DFT results

PET-OMat-S (machine-learned potential) predicts that Sn2TiMo2S10 (P-3m1) (remark: doubtful: it includes the strain energy of another functional's geometry) has a formation energy of -0.56 eV/atom.

PBE+D3(BJ) gives PbGeP2 (P3m1) a formation energy of 0.14 eV/atom.

DFT-LDA gives MoP (Pnma) a formation energy of -0.70 eV/atom.

SevenNet-0 (machine-learned potential) gives CuZnO$_{2}$ (P-4m2, tetragonal) a formation energy of -0.92 eV/atom.

PET-OMat-S (machine-learned potential) gives AuGaTe2 (P-3m1) a formation energy of -0.06 eV/atom.

DFT-LDA predicts that Rb$_{4}$Cd$_{2}$CS$_{2}$ (P4/mmm, tetragonal) (remark: doubtful: it includes the strain energy of another functional's geometry) has a formation energy of -0.02 eV/atom.

PBE+U gives monoclinic B₄Fe₃O₁₂Tb (C2, #5) a formation energy of -2.59 eV/atom.

revPBE predicts that InAg$_{3}$O$_{2}$ (Pmma, orthorhombic) has a formation energy of -0.16 eV/atom.